Simulation summary

Task: estimate the HSE06 ΔSCF on r2SCAN+rVV10 geometries result for an F atom (in C5H3F6O2; bonded to C; one of 6 alike) of reacted hexafluoroacetylacetone (enol) (turned into C5H3F6O2 (with H from the slab, on Si)) on Si(100)-(2×1) with two H atoms per dimer, one at each end (coverage 0.85 per nm²) (remark: its lab check passed, but had no case like this; other products may be lower).
Answer: core-level F 1s binding energy (from the vacuum level of the adsorbate-free surface, calibrated to one measured line) 692.79 eV

Task: estimate the transition-state theory on rev-vdW-DF2//r2SCAN+rVV10 result for MoOCl4 adsorbed on a full inhibitor layer of acetylacetone (enol) (bound by Hacac → C5H7O2* + ½ H2; 3.4 per nm²), less one molecule per cell, on bare TiN(100) (1.78 nm² cell, gas at 10 Pa) (remark: not checked against measurements; its electronic state is in doubt; with estimated vibrations).
Answer: log10 of the equilibrium fractional coverage by the intact molecule, ignoring reactions (400 °C) 0.0

Q: What does r2SCAN+rVV10 + harmonic transition-state theory on rescaled r2SCAN geometries and vibrations give for C hopping between interstitial positions in cubic RuSi in Pm-3m (under 1 bar each of CH4 and H2, as if the solution stayed dilute and no compound formed) (remark: not checked against measurements)?
A: The log10 of the permeability in atoms/(m s) (100 °C) is -53.3, the log10 of the permeability in atoms/(m s) (400 °C) is -17.1 and the log10 of the permeability in atoms/(m s) (800 °C) is 0.0.

Task: estimate the ωB97M-V/SMD//B3LYP-D4 with no outer waters and a literature proton hydration energy result for the aqueous equilibrium [Cd(NO3)(H2O)5]⁺ ⇌ [Cd(NO3)(OH)(H2O)4] + H⁺ (ligand, in any protonation state: nitrate) (remark: this method missed its lab check; the method's mean absolute error on like measurements is 4.1 log units).
Answer: pKa at 25 °C 12.2 and standard Gibbs energy of reaction at 25 °C 69.8 kJ/mol

Task: estimate the r2SCAN result for an O atom (bonded to 4 In; 3.23 Å from the defect) at an O vacancy (charge 0; the missing O was bonded to 3 In; nearest metals In at 1.9 Å, In at 2.0 Å, In at 2.3 Å, In at 3.5 Å and In at 3.8 Å) in amorphous In-Ga-Zn oxide (In:Ga:Zn = 10:1:1) (remark: such values missed their lab check; a learned potential made the glass; it may ionize in a larger cell).
Answer: quadrupole coupling C_Q of ¹⁷O 1.81 MHz and field-gradient asymmetry η 0.15

Q: What does rev-vdW-DF2//r2SCAN+rVV10 give for the reaction OH* + BuSH → SBu* + H2O (BuSH = butanethiol) on amorphous SiO2 with 4.1 OH per nm² (1.45 nm² cell) (remark: r2SCAN+rVV10 missed its lab check on barriers; one patch of a glass that a learned potential made; the slab has a lower form)?
A: The activation barrier (from the adsorbed state) is 1.58 eV and the transition-state energy (relative to the separated reactants) is 0.68 eV.

Q: What does PBE0-D3(BJ)//ωB97X-D3(BJ) give for the gas-phase electron–CF2I collision process yielding the CF2⁺ fragment ion, a neutral I atom and 2 free electrons (remark: not checked against measurements)?
A: The thermochemical threshold energy at 0 K is 12.23 eV.

Q: What does harmonic transition-state theory on optB88-vdW//rev-vdW-DF2 give for the HCN* → CH* + N* step on an Ru(0001) surface pre-dosed with 9.8 CH per nm² (1.02 nm² cell) (remark: the same calculation in rev-vdW-DF2 missed its lab check on clean surfaces' barriers; any barrier to entering the layer is left out)?
A: The log10 of the reaction probability per collision from the gas (300 °C, if the layer doesn't block it) is -0.7.

Task: estimate the r2SCAN result for an O atom (bonded to 2 In and 2 Ga; to 2 In and 1 Ga without the defect; 3.50 Å from the defect) at an O vacancy holding one H (charge -1; as H on metal; the missing O was bonded to 1 In, 1 Ga and 1 Zn; nearest metals Ga at 1.4 Å, In at 1.8 Å, Zn at 2.2 Å, In at 3.2 Å and Zn at 3.3 Å) in amorphous phase of In-Ga-Zn-O with 4:2:3 cation stoichiometry (remark: not checked against measurements; a learned potential made the glass; it may ionize in a larger cell; metals trap two of the electrons, and in HSE06 such forms are almost never as stable as charge +1; without the cell's charged background, about 0.2 eV higher per unit of positive charge; with the core hole its sign may differ).
Answer: initial-state O 1s binding-energy shift (relative to its element's mean in the defect-free film) -0.12 eV and initial-state O 1s binding-energy shift (relative to the same atom without the defect) -0.18 eV

Q: What does DD-RSH-CAM give for a F-for-P substitution in zinc blende BP?
A: The distance from the F atom to its nearest neighbour, B (charge +1) is 1.42 Å, the displacement of the F atom from the lattice site (charge +1) is 0.56 Å, the distance from the F atom to its nearest neighbour, B (charge 0) is 1.38 Å, the displacement of the F atom from the lattice site (charge 0) is 0.63 Å, the distance from the F atom to its nearest neighbour, B (charge -1) is 1.39 Å and the displacement of the F atom from the lattice site (charge -1) is 0.62 Å.

Q: What does HSE06-D3(BJ) on r2SCAN+rVV10 geometries give for an antiparallel SnSe2/GaSe heterobilayer with AbbA BaC stacking (SnSe2 on top) (sites lettered from the bottom, anions in capitals, strained to a common lattice) (remark: not checked against measurements)?
A: The electrostatic potential step (vacuum above minus below) is -41.2 mV.

Task: estimate the CCSD(T)//ωB97X-D3(BJ) result for the electron-induced dipolar dissociation of gaseous B2Cl4 into Cl⁻ and BCl2BCl⁺ (parent molecule: diboron tetrachloride) (remark: not checked against measurements).
Answer: thermochemical threshold energy at 0 K 8.75 eV

Q: What does r2SCAN-D4//ωB97X-D3(BJ) give for gaseous W(NH2) (name: amidotungsten) (remark: not checked against measurements)?
A: The anion vertical detachment energy is 0.68 eV.

Q: What does B2GP-PLYP-D3(BJ)//ωB97X-D3(BJ) give for the gas-phase dissociation Me2S2 → CH3SSCH2 + H (parent molecule: dimethyl disulfide) (remark: not checked against measurements)?
A: The bond dissociation energy at 0 K is 3.97 eV.

Q: What does HSE06 give for a N-for-O substitution in monoclinic HfO4Zr in Pc (polar orthorhombic phase, Hf and Zr in alternate (001) planes, charge 0, spin 1/2, on the O site with 2 Hf and 1 Zr at a mean 2.11 Å, about C1 symmetry) (remark: this charge is never the stable one)?
A: The net spin on all the Hf atoms is -0.01 electrons, the net spin on all the N atoms is 0.84 electrons, the net spin on all the O atoms is 0.17 electrons and the net spin on all the Zr atoms is -0.01 electrons.

Q: What does self-consistent HSE06 on r2SCAN+rVV10 geometries give for a shorted capacitor of wurtzite GaN (0001) between N-ended WN(0001) electrodes (8 cation planes thick, NiAs-type WN strained to fit the film, abrupt single-domain model) (remark: the same calculation in HSE06 missed its lab check; an electrode reconstructed; in GaN, electron barriers came out too high and hole barriers too low; a hybrid is unreliable in the metal)?
A: The electron barrier (interface that the polarization points away from) is 2.24 eV, the electron barrier (interface that the polarization points toward) is 2.35 eV, the hole barrier (interface that the polarization points away from) is 1.03 eV and the hole barrier (interface that the polarization points toward) is 0.92 eV.

Q: What does optB88-vdW//PBE0-D3(BJ) give for the gas-phase reaction CH3CHNC(CH3)NC(CH2)CH3 → CH3CHNC(CH3)NH + CH2CCH2 (remark: not checked against measurements)?
A: The reaction enthalpy at 298 K is 132.8 kJ/mol.

Task: estimate the rev-vdW-DF2 result for the reaction CH3CN* + O* → CH2CN* + OH* on Cu(111) (remark: this method missed its lab check; a lower minimum lies just before the saddle).
Answer: activation barrier from the separately adsorbed reactants 0.25 eV

Q: What does LDA on r2SCAN+rVV10 geometries give for H in place of O at the 180° domain wall on (100) in polar orthorhombic (Pca21) Hf0.5Zr0.5O2 (with the tetragonal pattern reversed and the polar layers in register, cations ordered in planes that alternate along c, charge +1, defect at (0.25, 0.75, 0.25) of the non-polar parent's cell, 3-fold O site, one defect per 51 Å² of wall) (remark: not checked against measurements; the two domains differ here, though by symmetry they shouldn't; the wall doesn't stay at some places; the wall slides freely from some places; uncorrected for its images' field, which can attract the wall)?
A: The binding energy to the wall (positive if they attract) is 0.305 eV.

Task: estimate the B3LYP-D4/C-PCM result for the first activated complex in the rupture of the Si–O linkage of Si(OSiH3)2F-OSiH3 (cluster representing SiO2) by H2O with the participation of H2SO4 in the aqueous phase (3 further explicit waters, etchant at 1 mol/L, its parts already together, associative path; at this point: Si-O forms).
Answer: Si-O distance (bond to the leaving group) 1.621 Å, magnitude of the imaginary frequency 88 cm-1, Si-O distance (forming bond) 2.196 Å and angle between the forming bond and the bond to the leaving group 83 degrees

Q: What does PBEsol on r2SCAN geometries give for Mg_Ta in a-Cu50Ta50 (mean over sites) (remark: not checked against measurements; a learned potential made the glass; only 1 site gave a value; sites were chosen for an easy hop of the host's atom)?
A: The binding energy to a neighbouring Ta vacancy (positive if they attract) is 0.75 eV and the barrier to hop into a neighbouring Ta vacancy is 0.09 eV.

Q: What does B3LYP-D4/C-PCM give for the first transition state in the aqueous oxidation of the Si-H bond of Si(SiH3)(OH)2-H (a cluster model of silicon) by H2O2 (3 further explicit waters, etchant at 1 mol/L, multistep oxidation; at this point: Si-O forms and H transfer)?
A: The Si-H distance (bond to the leaving group) is 1.522 Å, the magnitude of the imaginary frequency is 445 cm-1, the Si-O distance (forming bond) is 1.994 Å and the angle between the forming bond and the bond to the leaving group is 178 degrees.

Task: estimate the optB88-vdW//rev-vdW-DF2 result for adsorbed Al(N(CH3)2)3Br on the Al-terminated (110) surface of γ-TiAl (remark: the same calculation in rev-vdW-DF2 missed its lab check).
Answer: formation energy (against Al(s), HBr(g), CH4(g), NH3(g) and H2(g)) 0.29 eV

Task: estimate the LDA result for barium-doped Hf0.5Zr0.5O2 in the polar Pca2_1 phase, Ba on 3.12% of cation sites with compensating V_O on 1.56% of O sites ((001) film at +1% biaxial strain, one quasi-random Zr16Hf15BaO63 cell, single domain, axis 1 the long one and 3 along the polarization as counted from fluorite) (remark: not checked against measurements).
Answer: elastic constant C44 86 GPa, elastic constant C55 84 GPa and elastic constant C66 114 GPa